Cu7Zn (space group P2/m, monoclinic), -3% [100] uniaxial strain | r2SCAN | density of states N(E) averaged over approximately EF ± 0.2 eV 0.306 states/eV per atom
TaW2MoS8 (space group P-6m2) | PBE+D3(BJ) | a 3.190 Å | unit-cell edge length c 24.09 Å | ρ_calc 7.049 g/cm3 | average nearest-neighbor distance 2.420 Å | minimum first-shell coordination distance d_min of W 2.414 Å | longest W bond length in the first coordination shell 2.415 Å
Ag6SnSb (space group Pmm2, orthorhombic), +3% isotropic strain within the (001) plane | PBEsol | volume per atom 18.8 Å³ per atom
3C-SiC (space group F-43m), +2% uniaxial strain along [110] | PW91 | CBM effective mass 0.30 m_0 [experimental value: unstrained SiC (zincblende, F-43m): electron mass = 0.31 m_e]
ordered Sn0.5Ge0.5O2 (space group F-43m, cubic) | WC | theoretical Eg^dir 2.031 eV
PtS2 (space group P-3m1, trigonal), -1% isotropic strain within the (0001) plane | MACE-MPA-0+D3(BJ) (machine-learned potential) (remark: doubtful: it relaxed to a cell whose proportions differ from the given one's by over 8%) | minimum optical phonon frequency ω_min at the Γ point (imaginary modes negative) 280.5 cm⁻¹
tetragonal perovskite PbTiO3, +2% equibiaxial strain in (001), other strain components zero | PBE | average nearest-neighbor distance 2.001 Å | minimum first-shell coordination distance d_min of Ti 1.733 Å | longest Ti bond length in the first coordination shell 1.733 Å
FeSeO4 (space group Cmcm, orthorhombic) | HSE06 (remark: not the ground state) | theoretical Eg 0.00 eV